- rhombohedral SnAlS2(11-20) (R-3m), 6.9 Å film: PBEsol electronic DOS in a window of about ±0.2 eV centered on the Fermi energy 0.200 states/eV per atom
- tetragonal AgMo7 (P4/mmm), neutral B at an interstitial site (B_{i}), 32-atom cell: PBEsol electronic DOS in a window of about ±0.4 eV centered on the Fermi energy 0.790 states/eV per atom
- orthorhombic WNb(110) (Amm2), 7.8 Å film: PBEsol surface energy per unit area 3.29 J m⁻²
- Sn6Co4Ca, slab cut parallel to the (001) plane, about 9 Å thick (on the ordered crystal's own axes), with Pb for the outermost Sn: HSE06 calculated bandgap energy 0.00 eV
- trigonal Sn4Ge11Si (P3m1), neutral Ge-site vacancy (V_{Ge}) (site 9 of 11), 48-atom cell, from the pure elements: MACE-MPA-0 (machine-learned potential) (remark: doubtful: a label or description may not fit the structure that was computed) defect formation enthalpy ΔH_f 0.90 eV
- VPd7 (I4/mmm), (100) surface, 7.7 Å film: r2SCAN+rVV10 (remark: doubtful: it includes the strain energy of another functional's geometry) surface energy per unit area 2.15 J m⁻²
- rhombohedral Zn5Cd2S6Se (R3m), neutral Zn-on-Cd antisite (Zn_{Cd}) (next to 4 S), 42-atom cell, from the pure elements: PBEsol defect formation enthalpy ΔH_f -0.52 eV
- monoclinic TiHfS2Se2 (P2/m): HSE06+D3(BJ) bulk modulus 46 GPa
- CdZn5Se3Te3 (Cm), Li substituting for Zn (site 3 of 5), 1 in 15: HSE06 calculated widest DOS gap near the Fermi level E_F 1.958 eV, calculated ε(lowest unoccupied) − ε(highest occupied) 0.000 eV
- tetragonal RhFeSrAs2(100) (I-4m2), 4.0 Å film: HSE06 WF 4.48 eV
- triclinic Ga6InSb7 (P1), neutral Sb-site vacancy (V_{Sb}) (site 1 of 7), 28-atom cell, from the pure elements: HSE06 (remark: doubtful: it includes the strain energy of another functional's geometry) defect formation enthalpy ΔH_f 3.05 eV
- rhombohedral SnSrK2Br6 (R3), neutral Br-site vacancy (V_{Br}) (site 2 of 2), 30-atom cell: r2SCAN+D3(BJ) total magnetic moment per cell 1 μ_B, largest local magnetic moment (spin contribution) 0.357 μ_B
- thortveitite-type Sc2Ge2O7 (C2/m), Bi substituting for Ge, 1 in 6: LDA (remark: doubtful: it includes the strain energy of another functional's geometry) substitution energy E_sub 4.90 eV
- orthorhombic PdGeS3 (Cmc2_1): HSE12 calculated lowest direct bandgap 2.536 eV
- triclinic Zn2Ca3Sr2 (P-1), neutral Sr-on-Ca antisite (Sr_{Ca}) (3-fold site), 35-atom cell, from the pure elements: r2SCAN defect formation enthalpy ΔH_f 0.12 eV
- tetragonal RhMnZr2(110) (P4/mmm), 6.8 Å film: HSE06 (remark: doubtful) electronic DOS in a window of about ±0.2 eV centered on the Fermi energy 0.617 states/eV per atom
- trigonal SrBaS2O8 (P-3m1), vanadium replacing S, 1 in 6: HLE16 total magnetic moment per cell 0.999 μ_B, largest local magnetic moment (spin contribution) 0.394 μ_B
- Mg3La4Sc (P4/mmm), (110) surface, 11.0 Å film: r2SCAN ⟨d_NN⟩ 3.312 angstrom, vertical distance between the film's topmost and bottommost nuclei 8.726 angstrom, closest atom–atom distance 3.165 angstrom
- triclinic Ga6InP7 (P1), Zn replacing Ga (Zn_{Ga}) (site 2 of 3), 1 in 12: PBEsol (remark: doubtful) substitution energy E_sub 0.88 eV
- Fe5O8, slab cut parallel to the (110) plane, about 10 Å thick, with S for the outermost O: HSE06 (remark: doubtful: the run may have ended in a false, metastable or unconverged electronic or spin state) net magnetization 1.08 μ_B/atom
- MgRh3In2 (Cmmm), (010) surface, 6.7 Å film: LDA electronic DOS in a window of about ±0.2 eV centered on the Fermi energy 0.610 states/eV per atom
- orthorhombic Pb7S5SeTe (Imm2), neutral Se interstitial (Se_{i}), 28-atom cell, from the pure elements: SevenNet-0 (machine-learned potential) defect formation enthalpy ΔH_f 1.22 eV
- orthorhombic MoWGe4 (Cmmm), neutral Mo-site vacancy (V_{Mo}), 36-atom cell: r2SCAN average outward movement of the atoms coordinating the defect site -0.039 angstrom, greatest distance moved by any host atom 0.063 angstrom
- L12 Ni3Sn (Pm-3m): PBEsol+DMFT largest local d moment surviving at long times in the paramagnet 0.086 μ_B, maximum short-time (τ = 0) d-shell moment 0.984 μ_B